DFT results

crystal, system, functional, remark, ⁹¹Zr anisotropic hyperfine coupling constant b (A∥ = a + 2b) [MHz]
m-ZrO2, "C-Al pair (CO–AlZr), charge 0, spin 1/2, on the O site with 3 Zr at a mean 2.09 Å, about C1 symmetry, nucleus: Zr with 7 O at 2.03 to 2.34 Å, 3.31 Å from the atom with the most spin", DD-PBE0 on HSE06 geometries, this charge is never the stable one; the isotropic part lacks core polarization, -1.56